First-principles data

Q: What does DFT-PBEsol give for the (11-20) surface of Cd2SSe (P3m1) (6.3 Å film)?
A: The calculated bandgap is 1.9 eV.

Task: estimate the DFT-PBEsol result for the (11$\bar{2}$0) facet of hexagonal CoAg (P$\bar{6}$m2) (6.7-Å-thick slab).
Answer: mean nearest-neighbor separation 2.438 Å, slab thickness between the outermost nuclei 5.688 Å and shortest interatomic contact 2.197 Å

Task: estimate the rVV10 result for an In dopant on a Sn site (In$_{\mathrm{Sn}}$) in rhombohedral SnCdSeTe (R3m) (1 in every 7 substituted).
Answer: lattice parameter along the a axis 4.343 Å, lattice constant c 21.07 Å, mean dopant-site bond length (CN = 6) 3.137 Å and relative change in volume per atom -0.332 %

Q: What does DFT-PBE give for the (110) facet of PtSn4-type IrSn$_4$ (11.3-Å-thick slab)?
A: The mean nearest-neighbor separation is 2.710 Å, the slab thickness between the outermost nuclei is 10.37 Å and the shortest interatomic contact is 2.671 Å.

Q: What does r²SCAN+D3(BJ)-ATM give for Mo3S4Se2 (Cm) (remark: doubtful)?
A: The m$_e$* is 0.59 m₀.

Task: estimate the DFT-PBE result for a neutral Hf vacancy in CrTiHfN3 (Imm2) (30-atom cell).
Answer: N(E) within ~0.4 eV of E$_F$ 0.284 states/eV per atom, spin polarization P close to the Fermi level -11.99 %, total magnetization of the cell 10.53 μB and maximum local spin moment 2.172 μB

Task: estimate the HSE06@PBE result for the (11$\bar{2}$0) facet of rhombohedral ordered Cd$_{0.5}$Zn$_{0.5}$S (R3m) (7.9-Å-thick slab).
Answer: calculated bandgap 3.0 eV

Task: estimate the DFT-PBEsol result for the (10$\bar{1}$0) facet of anti-NiAs-type NbN (7.7-Å-thick slab).
Answer: surface formation energy 2.5 J m⁻²

Q: What does DFT-PBEsol give for a (100) film of GeTe (about 12 Å thick, with Cd for the outermost Ge)?
A: The N(E) within ~0.2 eV of E$_F$ is 0.344 states/eV per atom.

Q: What does PBE+D3(BJ) give for a two-dimensional (2D) nanosheet of monoclinic CaMg$_2$I$_6$ (C2/m) (2-layer stack)?
A: The VBM depth below vacuum is 6.4 eV.

Task: estimate the DFT-PBE result for the (11$\bar{2}$0) facet of hexagonal NiFe (P$\bar{6}$m2) (4.9-Å-thick slab).
Answer: N(E) within ~0.2 eV of E$_F$ 0.926 states/eV per atom and maximum local spin moment 3.062 μB

Q: What does DFT-PBEsol give for a neutral F vacancy in Ba2F2BrCl (P4mm) (24-atom cell)?
A: The total magnetization of the cell is 0.999 μB and the maximum local spin moment is 0.033 μB.